Computed values

- ordered HgSi0.75Ge0.25S (Cm): GGA-PBEsol alloy formation enthalpy from the Pmn21 parent compounds HgGeS and HgSiS -1.933 meV atom⁻¹
- ordered HgSi0.25Ge0.75S (Cm): HSE (remark: doubtful: it includes the strain energy of another functional's geometry) alloy formation enthalpy from the Pmn21 parent compounds HgGeS and HgSiS 1.527 meV atom⁻¹